Simulation summary

We ran r²SCAN on a Cl_F center in cubic Cs2CaMnF6 in Fm-3m (1 out of 18) and found that its cell spin magnetic moment is 15 μB and its maximum local spin moment is 4.468 μB.
When a V_Hf^{0} center (12-fold site) in hexagonal Hf6GaBi2 in P-62m (27-atom host supercell, chemical potentials taken from the elemental phases) is calculated with rev-vdW-DF2 (remark: doubtful: it includes the strain energy of another functional's geometry), the formation energy is 1.9 eV.
When a neutral Ca vacancy in Sr3CaZn2 in P4/mmm (24-atom cell, from the pure elements) is calculated with r²SCAN, the formation energy is 1.0 eV.
We ran MS1 on a V_Mn^{0} center in tetragonal YbMnSb2 in P4/nmm (32-atom host supercell) (remark: 4f levels left out; 4f moments left out) and found that its cell spin magnetic moment is 1 μB and its maximum local spin moment is 3.879 μB.
When the (100) surface plane of tetragonal GaAl4As2Sb3 in I-4m2 (t_film = 4.2 Å) is calculated with LDA, the theoretical direct band gap is 0.994 eV.
When trigonal VSiGe in P3212 is calculated with r²SCAN, the volume per atom is 13 Å3/atom.
We ran r2SCAN+D3(BJ) on a sheet of RhTeBr in C2/m (1 layer) and found that its theoretical bandgap is 1.3 eV.
We ran r²SCAN on the (100) surface plane of orthorhombic Rb3AuSn4 in Pmmn (t_film = 7.1 Å) and found that its E_vac − E_VBM is 3.1 eV.
We ran WC on hexagonal SrMgAl4 in P6/mmm and found that its near-Fermi-level density of states (DOS, window half-width ≈ 0.4 eV) is 0.488 states/eV per atom.
We ran PET-OMAD-S (machine-learned potential) on GeTe2 in I-42d and found that its E_f is 0.0 eV atom⁻¹.
We ran PBEsol+DMFT on an Ag_Pd center in orthorhombic PdNiCuSn in Pmmm (25% Ag doping) and found that its largest screened d-shell local moment in the paramagnetic phase is 0.082 μB and its maximum instantaneous local moment of a d shell is 0.961 μB.
When the (10-11) surface plane of hexagonal YMn6Ge6 in P6/mmm (t_film = 7.7 Å) is calculated with GGA-PBEsol, the near-Fermi-level density of states (DOS, window half-width ≈ 0.2 eV) is 0.626 states/eV per atom, the spin polarisation in the vicinity of the Fermi level is -4.17 % and the maximum local spin moment is 3.005 μB.
When Ti2NbIn in Cmcm is calculated with GGA-PBEsol, the near-Fermi-level density of states (DOS, window half-width ≈ 0.2 eV) is 0.984 states/eV per atom, the polycrystalline shear modulus in the Voigt-Reuss-Hill approximation is 54.03 GPa, the Hill Young's modulus EH is 142.2 GPa, the Hill-averaged Poisson ratio is 0.316, the longitudinal wave velocity of the polycrystalline aggregate is 5.291 km s⁻¹ and the transverse acoustic velocity vT in polycrystalline form is 2.745 km s⁻¹.
When a neutral native vanadium interstitial in rhombohedral V2Te3 in R-3c (30-atom host supercell) is calculated with SCAN+rVV10, the near-Fermi-level density of states (DOS, window half-width ≈ 0.4 eV) is 0.635 states/eV per atom, the spin polarisation in the vicinity of the Fermi level is 4.27 %, the cell spin magnetic moment is 2.056 μB and the maximum local spin moment is 2.361 μB.
When a Si_As center in rhombohedral K3Ag3As2 in R-3m (1 out of 8) is calculated with GGA-PBEsol, the cell spin magnetic moment is 0.999 μB and the maximum local spin moment is 0.133 μB.
When tetragonal Co2Pt3Cu in P4/mmm is calculated with SevenNet-l3i5 (machine-learned potential), the volume per atom is 14 Å3/atom.
We ran r2SCAN+D3(BJ) on an atomically thin sheet of orthorhombic UO2Br in Cmcm (2L) and found that its maximum local spin moment is 0.861 μB.
We ran r2SCAN+D3(BJ) on a Pt_Mg^{0} center (site 1 of 2) in tetragonal Mg4Pt5Al in P4/mmm (40-atom host supercell) and found that its near-Fermi-level density of states (DOS, window half-width ≈ 0.4 eV) is 0.277 states/eV per atom.
We ran HSE06 on triclinic Co2S25 in P1 (long dopant–dopant distance) and found that its theoretical widest DOS gap near the Fermi level EF is 0.640 eV, its theoretical electronic gap between occupied and empty levels is 0.640 eV, its cell spin magnetic moment is 2 μB and its maximum local spin moment is 1.774 μB.
We ran rVV10 on a Sb_Se center in tetragonal BeSe in P4/nmm (1 out of 16) (remark: doubtful: the moment doesn't fit the electron count, so bands are partly filled on this k-mesh) and found that its cell spin magnetic moment is 0.555 μB and its maximum local spin moment is 0.096 μB.
We ran GGA-PBEsol on a Ni_Mg center (site 1 of 2) in clinoenstatite-type MgGeO3 (1 out of 8) and found that its substitutional energy is 4.7 eV.
When the (001) surface plane of orthorhombic MgZr2N3 in Pnma (t_film = 4.8 Å) is calculated with HSEsol, the vacuum work function is 2.8 eV.
We ran GGA-PBEsol on La3NiInSbS6 in P1 (far pair) and found that its theoretical widest DOS gap near the Fermi level EF is 0.389 eV and its theoretical electronic gap between occupied and empty levels is 0.000 eV.
We ran r2SCAN+SOC on a H_i^{0} center in cubic NiSn2 in Fm-3m (24-atom host supercell) and found that its near-Fermi-level density of states (DOS, window half-width ≈ 0.4 eV) is 0.351 states/eV per atom.